DFT results

- intermetallic WNb2Mo3Co7 (No. 160): DFT (PBEsol) density of electronic states g(E) within roughly 0.4 eV on either side of the Fermi level 1.175 states/eV per atom, spin polarization near EF -5.93 %, largest single-site spin moment (m_max) 0.978 Bohr magnetons
- tantalum molybdenum aluminum carbide (Ta3Mo3Al2C4) (No. 156): DFT (PBEsol) density of electronic states g(E) within roughly 0.4 eV on either side of the Fermi level 0.427 states/eV per atom
- vanadium rhenium selenide (VReSe4) (No. 164), at a pressure of 0.5 GPa: rev-vdW-DF2 density of electronic states g(E) within roughly 0.4 eV on either side of the Fermi level 0.685 states/eV per atom, spin polarization near EF -7.18 %, largest single-site spin moment (m_max) 0.727 Bohr magnetons
- ordered CdS0.125Te0.875 (No. 47): DFT (PBEsol) (remark: doubtful) density of electronic states g(E) within roughly 0.4 eV on either side of the Fermi level 0.329 states/eV per atom
- niobium tungsten tin sulfide (NbWSn2S8) (No. 8), uniaxial [100] strain of +3%: optB88-vdW density of electronic states g(E) within roughly 0.4 eV on either side of the Fermi level 0.364 states/eV per atom
- CoPtNi6Si8 (Pm), at 5 GPa: optB86b-vdW density of electronic states g(E) within roughly 0.4 eV on either side of the Fermi level 0.268 states/eV per atom
- platinum nickel germanide (PtNi3Ge4) (No. 26), uniaxial [100] strain of +4.5%: DFT-LDA density of electronic states g(E) within roughly 0.4 eV on either side of the Fermi level 0.311 states/eV per atom, uniaxial stress (tension positive) 4.966 GPa
- intermetallic Mn2IrCu (No. 47): DFT (PBE) density of electronic states g(E) within roughly 0.4 eV on either side of the Fermi level 0.697 states/eV per atom, largest single-site spin moment (m_max) 2.996 Bohr magnetons